First-principles data

tetragonal In1 Li1 O1 [P4/mmm] ((110) plane strained biaxially by +1.6%) was studied in PET-MAD-S 1.6 (machine-learned potential) (remark: without LO-TO splitting), where its highest Γ-point phonon frequency equals 365 cm-1.
Within DFT-PBE, trigonal Cd1 S2 Se1 Zn2 [P3m1] is found to have a mean atomic volume of 23.2 Å^3/atom.
rhombohedral Ga1 In1 Mn1 O4 [R3m] was studied in DFT-PBE (remark: not the ground state), where its mean atomic volume equals 12.5 Å^3/atom.
Within SevenNet-l3i5 (machine-learned potential), monoclinic Al1 Ga1 O3 [Cm] ((001) plane strained biaxially by +0.75%) is found to have an E(ε) − E(0) of 1.246 meV/atom and an average of the two in-plane principal stresses (tension taken as positive) of 2.571 GPa.
Within DFT-PBEsol, tetragonal Cu2 Hf1 Hg1 S4 [I4̄2m] is found to have a min. optical phonon freq. at Γ (imag. as negative) of 39.74 cm-1.
orthorhombic Co3 Ge2 Pd2 Si3 [Cmmm] (under 4 GPa pressure) was studied in PET-OMat-S (machine-learned potential), where its mean atomic volume equals 13.2 Å^3/atom.
Within DFT-PBEsol, alpha-cristobalite-like CO₂ [P4₁2₁2] ((001) plane strained biaxially by -3.6%) is found to have an a-axis length of 3.884 Å, a unit-cell parameter c of 5.721 Å, a crystal density of 3.388 g cm⁻³, a mean nearest-neighbour distance of 1.378 Å, a shortest bond length from O to its first coordination sphere of 1.378 Å and a longest center-to-vertex distance in the O coordination polyhedron of 1.395 Å. When unstrained CO2 (solid, Pa-3) is measured, the density is 1.6 g/cm³ (solid CO2, low temperature).
Within BLYP, tetragonal P3 Sc2 Y1 [P4/mmm] is found to have a N(E) within ~0.4 eV of EF of 0.116 states/eV per atom.
Within BKS (force field), orthorhombic tridymite (SiO₂) [C222₁] ((001) plane strained biaxially by +1%) is found to have a min. optical phonon freq. at Γ (imag. as negative) of 35.63 cm-1.
2H-SnS₂ was studied in PET-OMat-S+D3(BJ) (machine-learned potential), where its stiffness matrix element C44 equals 9.90 GPa and its Voigt-Reuss-Hill Poisson ratio ν_VRH equals 0.248.
cubic C1 Ni1 Si1 [F4̄3m] was studied in DFT-r2SCAN, where its formation energy equals 0.89 eV/atom.
Within DFT (LDA), tetragonal Ba2 O6 Sn1 Ti1 [P4/mmm] ((001) plane strained biaxially by +0.75%) is found to have an E(ε) − E(0) of 1.671 meV/atom and an average of the two in-plane principal stresses (tension taken as positive) of 2.700 GPa.
cubic Au1 Cs2 F6 Ti1 [Fm3̄m] (under 3 GPa pressure) was studied in DFT-PBEsol, where its density of states at the Fermi level equals 0.574 states/eV per atom.
Within HSE06@PBE, trigonal As2 Ca1 Cd2 [P3̄m1] is found to have a theoretical energy gap of 0.81 eV.
Within CHGNet 0.3.0 (machine-learned potential), tetragonal Ga1 In1 Te2 [I4/mcm] ((001) plane strained biaxially by +3.6%) (remark: without LO-TO splitting) is found to have a highest Γ-point phonon frequency of 181 cm-1.
Within DFT-PBE, Au2Na [Fd-3m] (-0.75% uniaxial strain along [110]) is found to have a N(E) within ~0.2 eV of EF of 0.245 states/eV per atom, an E(ε) − E(0) of 0.350 meV/atom and a σ (uniaxial, tension positive) of -0.655 GPa.